Relaxed structures from a DFT study of Cd on Ga's site next to Cd on Ga's site in GaP (F-43m)

They can include metastable forms and reference structures, such as a clean host or a free molecule. Learned potentials proposed many of the starting structures, and made any amorphous part.

A periodic cell (Cd2Ga126P128, charge -2), relaxed in HSE06:
256
Lattice="-10.9302 10.9302 10.9302 10.9302 -10.9302 10.9302 10.9302 10.9302 -10.9302" pbc="T T T"
P 6.836 6.835 -6.836
P 12.302 6.804 -6.802
P 9.565 9.566 -6.845
Ga 5.473 5.474 -5.471
Ga 8.206 8.205 -5.477
Ga 10.928 10.929 -5.48
Ga 10.936 5.448 -5.448
P 6.836 4.103 -4.101
P 12.3 4.088 -4.087
P 4.114 6.85 -4.104
P 9.564 6.833 -4.101
P 6.836 9.569 -4.103
P 4.089 12.297 -4.088
P 9.56 12.295 -4.105
Ga 5.462 2.738 -2.739
Ga 10.934 2.727 -2.724
Ga 16.387 2.745 -2.699
Ga 2.752 5.484 -2.741
Ga 8.201 5.469 -2.734
Ga 13.65 5.477 -2.725
Ga 5.475 8.209 -2.735
Ga 10.925 8.205 -2.736
Ga 2.727 10.931 -2.726
Ga 8.199 10.932 -2.736
Ga 5.469 13.657 -2.729
Ga 2.741 16.385 -2.722
P 12.303 1.365 -1.362
P 4.123 4.126 -1.371
P 9.564 4.099 -1.366
P 15.004 4.126 -1.361
P 1.366 6.829 -1.368
P 6.843 6.844 -1.367
P 12.284 6.844 -1.365
P 4.1 9.565 -1.365
P 9.564 9.57 -1.366
P 1.363 12.299 -1.363
P 6.836 12.293 -1.364
P 4.111 15.017 -1.363
P 1.393 17.738 -1.361
P 17.694 1.451 -1.283
Cd 0.008 -0.003 0.009
Ga 5.45 -0.001 -0.001
Ga 10.934 0.003 -0.001
Ga 16.393 0.026 0.016
Ga 2.74 2.746 -0.033
Ga 8.193 2.727 -0.008
Ga 13.665 2.738 0.007
Ga 19.083 2.774 0.046
Ga 5.478 5.478 -0.007
Ga 10.926 5.469 0.003
Ga 2.729 8.194 -0.004
Ga 8.202 8.205 0.004
Ga 5.467 10.929 0.005
Ga 2.736 13.662 0.005
Ga 0.005 16.401 0.006
Ga 2.746 19.107 0.029
P 6.826 -1.366 1.366
P 12.3 -1.361 1.362
P 4.086 1.364 1.363
P 9.561 1.363 1.362
P 15.008 1.371 1.392
P 1.361 4.09 1.362
P 6.828 4.088 1.355
P 12.291 4.102 1.37
P -1.368 6.829 1.367
P 4.095 6.828 1.361
P 9.563 6.833 1.369
P 1.354 9.561 1.354
P 6.832 9.565 1.372
P -1.364 12.299 1.364
P 4.1 12.295 1.369
P 1.371 15.025 1.372
P -1.362 17.738 1.394
P 1.457 -1.446 1.458
Ga 5.468 -2.739 2.74
Ga 10.932 -2.722 2.722
Ga 16.411 -2.719 2.717
Ga 8.193 -0.001 2.731
Ga 13.653 0.006 2.745
Ga 19.111 0.026 2.735
Ga -0.034 2.746 2.742
Ga 5.454 2.723 2.722
Ga 10.927 2.727 2.728
Ga 16.387 2.744 2.741
Ga 8.191 5.448 2.717
Ga 2.721 5.455 2.722
Ga 13.654 5.474 2.74
Ga -0.005 8.194 2.73
Ga 5.458 8.192 2.73
Ga 10.921 8.205 2.745
Ga -2.727 10.931 2.728
Ga 2.715 10.926 2.716
Ga 8.199 10.929 2.748
Ga 0.004 13.662 2.736
Ga 5.476 13.653 2.744
Ga -2.722 16.385 2.742
Ga 2.741 16.389 2.742
Ga 0.028 19.107 2.747
Ga 2.754 -0.03 2.755
Ga -2.742 5.485 2.753
P 6.837 -4.103 4.103
P 12.302 -4.081 4.084
P 4.13 -1.369 4.132
P 9.562 -1.365 4.098
P 15.032 -1.363 4.096
P 1.362 1.364 4.087
P 6.829 1.365 4.098
P 12.286 1.367 4.109
P 17.736 1.371 4.12
P -1.372 4.127 4.124
P 4.091 4.091 4.092
P 9.56 4.087 4.087
P 15.019 4.107 4.109
P -4.105 6.85 4.115
P 1.36 6.828 4.096
P 6.825 6.803 4.07
P 12.291 6.835 4.105
P -1.365 9.565 4.101
P 4.067 9.561 4.067
P 9.562 9.566 4.113
P -4.089 12.297 4.09
P 1.368 12.295 4.101
P 6.835 12.294 4.111
P -1.364 15.017 4.112
P 4.106 15.021 4.107
Ga 10.939 -5.446 5.445
Ga 5.443 10.9 5.444
Ga 5.476 -5.476 5.477
Ga 2.739 -2.739 5.469
Ga 8.202 -2.737 5.469
Ga 13.668 -2.725 5.46
Ga 5.482 -0.004 5.483
Ga 10.924 0.001 5.471
Ga 16.383 0.006 5.475
Ga -2.74 2.738 5.463
Ga 2.721 2.723 5.455
Ga 8.193 2.732 5.462
Ga 13.656 2.735 5.472
Ga -5.472 5.474 5.473
Ga -0.007 5.478 5.478
Ga 5.456 5.459 5.457
Ga 10.919 5.455 5.456
Ga -2.735 8.209 5.476
Ga 2.729 8.192 5.458
Ga 8.169 8.177 5.451
Ga 13.646 8.212 5.482
Ga 0.004 10.929 5.468
Ga -2.73 13.657 5.47
Ga 2.743 13.653 5.476
P 6.739 9.482 6.74
P 12.328 -6.775 6.8
P 4.102 -4.103 6.838
P 9.565 -4.101 6.831
P 1.365 -1.366 6.827
P 6.843 -1.369 6.844
P 12.295 -1.366 6.832
P 4.097 1.365 6.83
P 9.561 1.369 6.835
P -4.102 4.103 6.837
P 1.354 4.088 6.828
P 6.826 4.095 6.827
P 12.295 4.1 6.833
P -6.837 6.835 6.837
P -1.368 6.844 6.844
P 4.07 6.804 6.826
P 9.559 6.808 6.805
P -4.104 9.569 6.837
P 1.371 9.565 6.833
P 12.283 9.564 6.845
P -1.364 12.293 6.837
P 4.111 12.294 6.835
P 6.836 15.02 6.837
Ga 8.204 -5.48 8.205
Ga 5.468 -2.737 8.202
Ga 10.931 -2.738 8.197
Ga 2.73 -0.002 8.194
Ga 8.203 0 8.204
Ga -0.009 2.727 8.194
Ga 5.461 2.732 8.194
Ga 10.927 2.739 8.201
Ga 2.716 5.449 8.192
Ga -2.735 5.47 8.202
Ga 8.191 5.471 8.192
Ga -5.478 8.206 8.207
Ga 0.004 8.205 8.203
Ga 5.451 8.177 8.171
Ga 10.917 8.155 8.211
Ga -2.737 10.933 8.2
Ga 2.747 10.929 8.2
Cd 8.188 10.925 8.189
P 12.364 -9.478 9.481
P 9.563 -6.844 9.565
P 6.83 -4.101 9.566
P 4.097 -1.365 9.563
P 9.564 -1.37 9.564
P 1.361 1.363 9.562
P 6.834 1.369 9.562
P -1.367 4.099 9.564
P 4.086 4.087 9.561
P 9.564 4.104 9.564
P -4.102 6.833 9.565
P 1.369 6.833 9.564
P 6.804 6.807 9.56
P 9.564 9.398 9.565
P -6.846 9.566 9.566
P -1.367 9.571 9.564
P 4.112 9.566 9.563
P -4.106 12.295 9.561
Ga 10.923 -5.479 10.924
Ga 5.444 -5.446 10.939
Ga 2.721 -2.722 10.933
Ga 8.196 -2.738 10.932
Ga -0.002 0.002 10.935
Ga 5.47 0 10.924
Ga 10.924 0 10.925
Ga -2.724 2.727 10.935
Ga 2.728 2.727 10.928
Ga 8.2 2.739 10.928
Ga -5.449 5.449 10.937
Ga 0.002 5.469 10.927
Ga 5.455 5.454 10.921
Ga -2.737 8.206 10.926
Ga 2.745 8.206 10.922
Ga 8.209 8.154 10.919
P 6.799 -6.775 12.329
P 4.082 -4.08 12.303
P 1.361 -1.361 12.302
P 6.832 -1.366 12.297
P -1.363 1.365 12.303
P 4.108 1.367 12.287
P -4.087 4.088 12.3
P 1.369 4.102 12.292
P 6.833 4.099 12.296
P -6.803 6.804 12.303
P -1.366 6.844 12.285
P 4.104 6.835 12.292
P 6.843 9.563 12.284
P 9.481 -9.479 12.365
Ga 5.458 -2.725 13.669
Ga 2.744 0.006 13.654
Ga 0.007 2.738 13.666
Ga 5.471 2.735 13.657
Ga -2.726 5.477 13.651
Ga 2.738 5.473 13.655
P 4.095 -1.363 15.033
P 1.391 1.37 15.009
P -1.362 4.126 15.005
P 4.108 4.107 15.02
Ga 0.016 0.025 16.394
Ga 5.474 0.006 16.384
Ga -2.699 2.745 16.387
Ga 2.74 2.744 16.388
P 4.119 1.371 17.737
P -1.283 1.45 17.694
Ga 2.734 0.026 19.113
Ga 0.044 2.774 19.083

A periodic cell (Cd2Ga126P128, charge -2), relaxed in DD-r2SCAN (10.7% exact exchange):
256
Lattice="-10.8878 10.8878 10.8878 10.8878 -10.8878 10.8878 10.8878 10.8878 -10.8878" pbc="T T T"
P 12.254 6.775 -6.776
P 9.528 9.527 -6.819
Ga 5.451 5.451 -5.45
Ga 8.174 8.172 -5.456
Ga 10.886 10.885 -5.459
Ga 8.159 13.613 -5.446
P 6.809 4.085 -4.086
P 12.252 4.07 -4.071
P 4.099 6.822 -4.088
P 9.527 6.805 -4.086
P 14.974 6.8 -4.077
P 6.809 9.53 -4.088
P 12.247 9.526 -4.088
P 4.073 12.248 -4.073
P 9.523 12.245 -4.089
P 4.077 17.694 -4.078
Ga 10.892 2.714 -2.714
Ga 16.322 2.733 -2.689
Ga 8.169 5.446 -2.724
Ga 2.742 5.462 -2.731
Ga 13.597 5.455 -2.715
Ga 5.455 8.175 -2.724
Ga 10.882 8.172 -2.726
Ga 2.716 10.887 -2.716
Ga 8.167 10.888 -2.726
Ga 5.448 13.602 -2.719
Ga 2.731 16.319 -2.711
P 12.255 1.358 -1.358
P 4.107 4.109 -1.366
P 9.526 4.081 -1.361
P 14.945 4.109 -1.356
P 1.361 6.801 -1.363
P 6.817 6.816 -1.362
P 12.236 6.816 -1.36
P 4.084 9.526 -1.36
P 9.526 9.532 -1.361
P 1.358 12.25 -1.358
P 6.81 12.243 -1.359
P 4.095 14.957 -1.358
P 1.388 17.667 -1.357
P 17.623 1.446 -1.276
Cd 0.008 -0.005 0.008
Ga 10.891 0 -0.002
Ga 16.329 0.024 0.016
Ga 2.73 2.733 -0.033
Ga 8.161 2.714 -0.008
Ga 13.612 2.725 0.007
Ga 19.009 2.763 0.045
Ga 10.884 5.446 0.002
Ga 5.456 5.455 -0.007
Ga 16.311 5.462 0.009
Ga 2.719 8.16 -0.004
Ga 8.171 8.172 0.004
Ga 5.445 10.885 0.004
Ga 2.725 13.608 0.004
Ga 0.005 16.336 0.006
Ga 5.459 16.313 0.006
Ga 2.736 19.031 0.028
P 6.801 4.07 1.349
P 1.348 9.523 1.348
P 6.799 -1.362 1.36
P 12.253 -1.358 1.356
P 4.07 1.357 1.358
P 9.524 1.355 1.356
P 14.95 1.363 1.386
P 1.356 4.073 1.356
P 12.244 4.085 1.364
P -1.363 6.801 1.362
P 4.079 6.8 1.355
P 9.526 6.805 1.364
P 6.805 9.526 1.366
P -1.359 12.25 1.358
P 4.084 12.246 1.363
P 1.366 14.965 1.366
P -1.357 17.667 1.389
P 1.452 -1.444 1.453
Ga 5.447 -2.73 2.729
Ga 10.89 -2.713 2.711
Ga 2.744 -0.032 2.744
Ga 8.161 -0.003 2.72
Ga 13.6 0.004 2.734
Ga 19.037 0.024 2.724
Ga -0.033 2.733 2.731
Ga 5.433 2.71 2.711
Ga 10.884 2.715 2.717
Ga 16.324 2.731 2.729
Ga 2.711 5.432 2.711
Ga 8.159 5.425 2.706
Ga -2.731 5.462 2.742
Ga 13.602 5.451 2.728
Ga -0.005 8.16 2.719
Ga 5.436 8.158 2.719
Ga 10.879 8.172 2.735
Ga -2.716 10.887 2.716
Ga 2.704 10.882 2.704
Ga 8.167 10.885 2.737
Ga 0.004 13.608 2.726
Ga 5.454 13.598 2.733
Ga -2.712 16.319 2.732
Ga 2.731 16.324 2.731
Ga 0.027 19.031 2.736
P 6.81 -4.088 4.086
P 12.254 -4.066 4.067
P 4.115 -1.366 4.115
P 9.525 -1.362 4.082
P 14.974 -1.36 4.08
P 1.357 1.357 4.071
P 6.802 1.358 4.081
P 12.238 1.36 4.092
P 17.667 1.363 4.104
P -1.366 4.109 4.108
P 4.075 4.073 4.076
P 9.524 4.069 4.07
P 14.961 4.09 4.092
P -4.089 6.822 4.099
P 1.355 6.8 4.08
P 6.799 6.775 4.054
P 12.243 6.807 4.088
P -1.36 9.526 4.084
P 4.05 9.522 4.051
P 9.525 9.527 4.097
P -4.073 12.248 4.074
P 1.363 12.246 4.084
P 6.808 12.245 4.095
P -1.359 14.957 4.095
P 4.09 14.961 4.09
P -4.078 17.694 4.078
Ga 2.729 -2.73 5.447
Ga 8.17 -2.728 5.447
Ga 13.616 -2.716 5.438
Ga 10.881 -0.001 5.45
Ga 2.711 2.71 5.433
Ga 8.161 2.72 5.44
Ga 13.603 2.723 5.45
Ga 5.434 5.436 5.435
Ga 10.877 5.431 5.434
Ga 8.138 8.143 5.43
Ga 2.718 8.158 5.437
Ga 0.004 10.885 5.446
Ga 5.421 10.856 5.422
Ga -2.719 13.602 5.449
Ga 5.454 -5.455 5.455
Ga 5.461 -0.006 5.461
Ga 16.319 0.004 5.453
Ga -5.451 5.451 5.452
Ga -0.007 5.455 5.457
Ga -2.725 8.175 5.455
Ga 13.594 8.178 5.46
Ga 2.732 13.598 5.455
Ga 0.006 16.313 5.46
P 6.712 9.444 6.713
P 12.28 -6.749 6.773
P 9.528 -4.087 6.804
P 6.817 -1.365 6.817
P 12.248 -1.363 6.805
P 4.081 1.358 6.803
P 9.524 1.362 6.808
P -4.087 4.085 6.81
P 1.348 4.07 6.802
P 6.799 4.077 6.8
P 12.247 4.082 6.806
P -1.362 6.816 6.817
P 4.054 6.775 6.799
P 9.522 6.779 6.777
P -4.088 9.53 6.81
P 1.365 9.526 6.806
P 12.236 9.525 6.818
P -1.359 12.243 6.81
P 4.095 12.245 6.808
P 6.809 14.96 6.81
Ga 5.429 8.143 8.138
Ga 8.172 -5.459 8.172
Ga 5.446 -2.728 8.17
Ga 10.889 -2.729 8.164
Ga 2.72 -0.003 8.161
Ga 8.171 -0.001 8.172
Ga -0.009 2.714 8.162
Ga 5.44 2.72 8.161
Ga 10.885 2.727 8.168
Ga -2.725 5.446 8.169
Ga 2.705 5.425 8.16
Ga 8.16 5.448 8.16
Ga 10.876 8.12 8.177
Ga -5.457 8.172 8.175
Ga 0.004 8.172 8.171
Ga -2.726 10.888 8.167
Ga 2.736 10.885 8.167
Cd 8.157 10.883 8.157
Ga -5.447 13.613 8.159
P 12.318 -9.442 9.442
P 9.526 -6.818 9.527
P 6.804 -4.087 9.528
P 4.081 -1.362 9.526
P 9.526 -1.366 9.527
P 1.356 1.355 9.525
P 6.807 1.362 9.524
P -1.361 4.081 9.527
P 4.07 4.069 9.524
P 9.526 4.087 9.527
P -4.086 6.805 9.528
P 1.363 6.805 9.526
P 6.777 6.779 9.523
P 9.526 9.356 9.527
P -6.819 9.527 9.528
P -1.361 9.532 9.527
P 4.096 9.527 9.525
P -4.09 12.245 9.523
Ga 10.881 -5.459 10.881
Ga 2.71 -2.713 10.89
Ga 8.164 -2.729 10.889
Ga -0.002 0 10.892
Ga 5.449 -0.001 10.882
Ga 10.882 -0.002 10.882
Ga -2.714 2.714 10.892
Ga 2.717 2.715 10.885
Ga 8.168 2.727 10.886
Ga 0.002 5.446 10.885
Ga 5.434 5.431 10.877
Ga 8.177 8.12 10.876
Ga -2.727 8.172 10.883
Ga 2.734 8.172 10.879
Ga -5.459 10.885 10.886
P 6.805 -1.363 12.248
P 4.092 1.36 12.239
P 1.364 4.085 12.244
P 6.806 4.082 12.248
P -1.361 6.816 12.236
P 4.088 6.807 12.244
P 6.817 9.525 12.236
P 9.442 -9.442 12.318
P 6.773 -6.75 12.28
P 4.066 -4.066 12.254
P 1.356 -1.358 12.253
P -1.358 1.358 12.255
P -4.071 4.07 12.252
P -6.777 6.775 12.255
Ga 5.437 -2.716 13.616
Ga 2.734 0.004 13.601
Ga 0.006 2.725 13.612
Ga 5.45 2.723 13.604
Ga -2.716 5.455 13.597
Ga 2.728 5.451 13.602
Ga 5.459 8.178 13.594
P -1.357 4.109 14.946
P 4.079 -1.36 14.974
P 1.386 1.363 14.95
P 4.092 4.09 14.961
Ga 0.016 0.024 16.329
Ga 5.453 0.004 16.32
Ga -2.69 2.733 16.323
Ga 2.729 2.732 16.324
Ga 0.008 5.462 16.311
P -1.277 1.446 17.623
P 4.103 1.363 17.668
Ga 2.724 0.024 19.038
Ga 0.044 2.763 19.009

A periodic cell (Cd2Ga126P128, charge -1, net moment 1 μB), relaxed in r2SCAN:
256
Lattice="-10.9039 10.9039 10.9039 10.9039 -10.9039 10.9039 10.9039 10.9039 -10.9039" pbc="T T T"
Ga 10.904 8.175 -8.177
P 6.814 6.815 -6.817
P 12.266 6.814 -6.813
P 9.537 9.542 -6.82
Ga 5.454 5.455 -5.453
Ga 8.171 8.185 -5.455
Ga 5.453 10.906 -5.455
Ga 10.899 10.902 -5.455
Ga 8.17 13.625 -5.455
Ga 10.889 5.467 -5.447
P 6.814 4.089 -4.088
P 12.242 4.12 -4.082
P 4.1 6.827 -4.089
P 9.527 6.827 -4.088
P 6.814 9.547 -4.088
P 12.263 9.542 -4.09
P 4.094 12.263 -4.086
P 9.534 12.263 -4.091
P 4.086 17.719 -4.088
Ga 10.904 2.732 -2.719
Ga 16.306 2.79 -2.677
Ga 2.739 5.467 -2.73
Ga 8.174 5.455 -2.724
Ga 13.606 5.479 -2.717
Ga 5.457 8.185 -2.722
Ga 10.89 8.19 -2.724
Ga 2.729 10.902 -2.722
Ga 8.174 10.906 -2.722
Ga 5.458 13.625 -2.722
Ga 2.74 16.339 -2.724
P 4.083 4.079 -1.373
P 9.535 4.092 -1.36
P 6.813 6.815 -1.36
P 12.248 6.836 -1.356
P 4.091 9.542 -1.357
P 9.534 9.547 -1.358
P 1.368 12.264 -1.357
P 6.817 12.267 -1.356
P 4.098 14.983 -1.358
P 1.385 17.692 -1.359
P 12.244 1.369 -1.336
P 17.621 1.453 -1.291
P 14.957 4.155 -1.328
Ga 10.893 0.004 0.012
Ga 16.332 0.025 0.011
Ga 2.713 2.718 -0.011
Ga 8.176 2.718 -0.006
Ga 13.621 2.739 0.008
Ga 19.047 2.75 0.01
Ga 5.449 5.435 -0.015
Ga 10.897 5.458 0.004
Ga 2.724 8.175 0
Ga 8.171 8.182 0.009
Ga 5.454 10.903 0.013
Ga 2.736 13.622 0.012
Ga 0.005 16.348 0.007
Ga 2.725 19.079 0.001
P 20.431 1.363 1.347
P 4.084 6.788 1.34
P 1.369 -1.365 1.37
P 6.812 -1.362 1.36
P 12.269 -1.359 1.36
P 4.082 1.36 1.357
P 9.53 1.361 1.371
P 14.965 1.369 1.385
P 1.354 4.082 1.356
P 6.81 4.073 1.35
P 12.257 4.097 1.372
P 9.536 6.816 1.367
P 1.355 9.539 1.356
P 6.817 9.543 1.375
P -1.358 12.264 1.369
P 4.1 12.267 1.38
P 1.37 14.986 1.371
P -1.361 17.692 1.387
Ga 5.452 -2.726 2.726
Ga 10.909 -2.717 2.72
Ga 2.728 -0.002 2.729
Ga 8.171 -0.001 2.73
Ga 13.617 0.004 2.736
Ga 19.077 -0.001 2.714
Ga -0.012 2.718 2.715
Ga 5.446 2.72 2.721
Ga 10.901 2.722 2.729
Ga 16.349 2.732 2.725
Ga 2.718 5.444 2.72
Ga 8.177 5.429 2.71
Ga -2.732 5.467 2.74
Ga 13.625 5.458 2.732
Ga -0.002 8.175 2.725
Ga 5.443 8.151 2.708
Ga 10.893 8.186 2.736
Ga -2.724 10.902 2.73
Ga 2.729 10.89 2.731
Ga 8.199 10.929 2.716
Ga 0.011 13.622 2.738
Ga 5.484 13.654 2.717
Ga -2.725 16.339 2.742
Ga 2.734 16.351 2.735
P 4.031 9.442 4.032
P 6.91 12.357 4.018
P 6.814 -4.086 4.087
P 12.283 -4.068 4.083
P 4.09 -1.364 4.091
P 9.54 -1.362 4.089
P 14.998 -1.357 4.085
P 1.356 1.36 4.084
P 6.81 1.362 4.09
P 12.258 1.361 4.099
P 17.715 1.363 4.083
P -1.375 4.079 4.085
P 4.082 4.08 4.084
P 9.541 4.08 4.088
P 14.989 4.092 4.094
P -4.091 6.827 4.102
P 1.339 6.788 4.086
P 6.812 6.775 4.059
P 12.262 6.816 4.093
P -1.359 9.542 4.093
P 9.532 9.54 4.097
P -4.088 12.263 4.095
P 1.378 12.267 4.102
P -1.36 14.983 4.1
P 4.094 14.989 4.096
Ga 10.925 -5.424 5.444
Ga 2.719 2.72 5.448
Ga 5.447 5.443 5.448
Ga 8.192 8.108 5.437
Ga 2.706 8.151 5.445
Ga 5.457 -5.456 5.458
Ga 2.724 -2.726 5.454
Ga 8.178 -2.727 5.451
Ga 13.641 -2.714 5.451
Ga 5.452 -0.001 5.453
Ga 10.899 -0.001 5.458
Ga 8.176 2.724 5.453
Ga 13.635 2.718 5.453
Ga -0.016 5.435 5.451
Ga 10.919 5.429 5.452
Ga -5.454 5.455 5.455
Ga -2.724 8.185 5.458
Ga 13.62 8.182 5.458
Ga -5.457 10.906 5.455
Ga 0.011 10.903 5.456
Cd 5.465 10.947 5.467
Ga -2.724 13.625 5.46
Ga 2.715 13.654 5.486
P 12.29 -6.784 6.809
P 4.086 -4.086 6.816
P 9.542 -4.086 6.815
P 6.814 -1.365 6.815
P 12.269 -1.362 6.817
P 4.089 1.362 6.812
P 9.539 1.362 6.819
P -4.09 4.089 6.815
P 1.349 4.073 6.812
P 6.814 4.084 6.815
P 12.279 4.073 6.819
P -1.362 6.815 6.815
P 4.057 6.775 6.814
P 9.57 6.775 6.817
P 6.814 9.318 6.815
P -4.09 9.547 6.815
P 1.373 9.543 6.818
P 12.254 9.543 6.813
P -1.358 12.267 6.818
P 6.814 14.988 6.815
P 4.016 12.357 6.912
Ga 8.171 -5.456 8.173
Ga 5.449 -2.727 8.18
Ga 10.903 -2.726 8.177
Ga 2.728 -0.002 8.173
Ga 8.176 -0.001 8.177
Ga -0.008 2.718 8.178
Ga 5.451 2.724 8.178
Ga 10.908 2.72 8.183
Ga 2.708 5.429 8.179
Ga 8.181 5.443 8.183
Ga -2.726 5.455 8.176
Ga 5.435 8.108 8.194
Ga -5.456 8.185 8.172
Ga 0.007 8.182 8.173
Ga 10.921 8.151 8.186
Ga -2.723 10.906 8.176
Ga 2.715 10.928 8.201
Cd 8.162 10.947 8.164
Ga -5.456 13.625 8.171
P 9.534 -6.819 9.535
P 6.813 -4.086 9.543
P 12.265 -4.089 9.54
P 4.087 -1.362 9.542
P 9.538 -1.364 9.54
P 1.37 1.361 9.532
P 6.818 1.362 9.541
P -1.362 4.092 9.537
P 4.087 4.08 9.543
P 9.546 4.08 9.547
P -4.089 6.827 9.529
P 1.365 6.816 9.538
P -6.821 9.542 9.538
P -1.36 9.547 9.535
P 4.095 9.54 9.534
P -4.092 12.263 9.535
P 6.815 6.775 9.572
P 9.597 9.442 9.598
Ga 10.894 -5.457 10.896
Ga 5.442 -5.424 10.927
Ga 2.719 -2.717 10.91
Ga 8.175 -2.726 10.905
Ga 0.011 0.004 10.894
Ga 5.456 -0.001 10.901
Ga 10.9 -0.002 10.902
Ga -2.721 2.732 10.906
Ga 2.727 2.722 10.902
Ga 8.181 2.72 10.91
Ga 5.45 5.429 10.921
Ga -5.448 5.467 10.89
Ga 0.002 5.458 10.899
Ga -2.726 8.19 10.892
Ga 2.734 8.186 10.895
Ga 8.184 8.151 10.923
Ga -5.457 10.902 10.9
Ga 10.898 10.89 10.9
P -1.338 1.369 12.246
P -4.084 4.12 12.243
P -1.358 6.836 12.25
P 6.807 -6.784 12.291
P 4.082 -4.068 12.285
P 9.538 -4.09 12.267
P 1.359 -1.359 12.271
P 6.816 -1.362 12.27
P 4.098 1.361 12.26
P 1.371 4.097 12.258
P 6.817 4.073 12.281
P -6.814 6.814 12.268
P 4.091 6.816 12.264
P 6.811 9.543 12.256
Ga 5.449 -2.714 13.643
Ga 2.735 0.004 13.619
Ga 0.007 2.739 13.623
Ga 5.452 2.718 13.637
Ga -2.719 5.479 13.608
Ga 2.73 5.458 13.627
Ga 5.456 8.182 13.622
P 4.084 -1.357 14.999
P 1.384 1.369 14.967
P 4.092 4.092 14.991
P -1.329 4.155 14.958
Ga 0.009 0.025 16.334
Ga -2.679 2.79 16.308
Ga 2.723 2.732 16.35
P -1.293 1.453 17.623
P 4.081 1.363 17.716
Ga 0.008 2.75 19.049
Ga 2.713 -0.001 19.079
P 1.346 1.363 20.433
